{"compound": "rhombohedral CrCuF6", "space_group": "R-3", "system": "start: r²SCAN", "method": "DFT (r2SCAN)", "band gap of the r2SCAN run from which G0W0 starts [eV]": 0.35}
{"compound": "orthorhombic PbFeO4B", "space_group": "Pnma", "method": "r²SCAN", "net moment [μB per atom]": 0.0}